Calculated properties

crystal; space group; case; functional; remark; result; experimental value
Al2PAs; #160; (11-20) slab, thickness t = 9.9 Å; LDA; doubtful: it includes the strain energy of another functional's geometry; E_surf 0.96 J m-2; -
TaTiC2; #166; (11-20) slab, thickness t = 7.7 Å; GGA-PBEsol; -; "mean NN distance 2.114 angstrom; slab thickness between the outermost nuclei 6.179 angstrom; smallest interatomic separation 2.038 angstrom"; -
NbTiGe2; #65; (010) slab, thickness t = 4.7 Å; PW91; doubtful: it includes the strain energy of another functional's geometry; E_surf 0.87 J m-2; -
YPtGa3; I-4m2; Al substituting for Ga (5-fold site), 1 in 15; PET-MAD-S 1.6 (machine-learned potential); -; substitution energy E_sub -0.05 eV; -
Li5PCl2; #10; -; GGA-PBEsol; -; "calculated largest energy gap near the Fermi level 1.482 eV; calculated gap between the highest occupied and lowest unoccupied levels 1.482 eV"; -
MoWTa2Si8; #35; (010) slab, thickness t = 12.0 Å; GGA-PBE; -; average DOS within approximately ±0.2 eV of the Fermi level 0.464 states/eV per atom; -
Al3As2Sb; #44; -; GGA-PBE; -; electron effective mass 0.34 m₀; -
HfSiC2; P63mc; As substituting for C (next to 1 Hf and 3 Si), under +0.8% of biaxial strain in the (0001) plane (on the ordered crystal's own axes), 25% As; GGA-PBEsol; -; calculated gap between the highest occupied and lowest unoccupied levels 0.000 eV; -
AgInTe2 (silver indium telluride); #166; (11-20) slab, thickness t = 8.4 Å; r²SCAN; -; calculated energy band gap 0.00 eV; bulk AgInTe2 (chalcopyrite, I-42d): band gap 0.97 eV (300 K)
CdSnO3 (cadmium metastannate); #12; (001) slab, thickness t = 14.1 Å; GGA-PBEsol; -; E_surf 0.97 J m-2; -
Hg2Cs; #227; -; GGA-PBE; doubtful; average DOS within approximately ±0.4 eV of the Fermi level 0.703 states/eV per atom; -
ZnSe; -; (110) film, about 8 Å thick, with S for the outermost Se; revTPSS; -; electron affinity χ 3.68 eV; -
SiO2 (silica); #5; neutral Vac_{O} center (site 3 of 5), Si-rich limit, 24-atom supercell; GGA-PBE; doubtful: it includes the strain energy of another functional's geometry; E_f 1.19 eV; -
Ge3SiC; #8; -; GGA-PBE; doubtful: it includes the strain energy of another functional's geometry; ΔH_f 0.34 eV atom⁻¹; -
HfTiO4 (hafnium titanate); #4; (001) slab, thickness t = 5.1 Å; GGA-PBE; -; electron affinity χ 1.70 eV; -
WMo3S2Se6; Cm; neutral Mo vacancy (site 3 of 3), 24-atom cell; optB88-vdW; -; calculated gap between the highest occupied and lowest unoccupied levels 0.000 eV; -
thortveitite-type cadmium pyroarsenate; -; (110) slab, thickness t = 16.4 Å; GGA-PBEsol; -; IP 7.26 eV; -
B1 silicon carbide; -; (001) slab, thickness t = 4.1 Å; LDA; -; average DOS within approximately ±0.2 eV of the Fermi level 0.500 states/eV per atom; -
10H-PbI2; P3m1; sheet, 1 layer; MACE-MPA-0+D3(BJ) (machine-learned potential); -; cleavage energy 0.19 J m-2; -
VTiSi4; #22; (110) slab, thickness t = 6.1 Å; GGA-PBEsol; -; average DOS within approximately ±0.2 eV of the Fermi level 0.823 states/eV per atom; -
NbHfO4; #14; -; BLYP; doubtful; average DOS within approximately ±0.4 eV of the Fermi level 0.536 states/eV per atom; -
TaSi3C4; #156; (11-20) slab, thickness t = 7.9 Å; GGA-PBEsol; -; vacuum work function 4.26 eV; -
ThAu; Cmcm; neutral H interstitial, under +1.5% of biaxial strain in the (001) plane, 24-atom cell, Au-rich; r²SCAN; -; E_f -0.89 eV; -
Al3GaAs4; #38; -; r²SCAN; -; average volume per atom 22.8 Å³ per atom; -